Calculated properties

DFT (LDA) predicts that CsMn2P2 in I4/mmm (remark: doubtful: the run may have ended in a false, metastable or unconverged electronic or spin state) has a lowest optical phonon at the zone centre (negative if imaginary) of 78.55 cm⁻¹.